We ran RPBE//rev-vdW-DF2 on the reaction Rh(C2H4)2(Cp)* → Rh(cyclo[CCHCHCHCH])(C2H4)2* + H* on Rh(111) precovered with 1.3 (Cp) per nm² (1.57 nm² cell) (remark: any barrier to entering the layer is left out) and found that its energy of the transition state relative to the gas-phase reactant is 1.15 eV.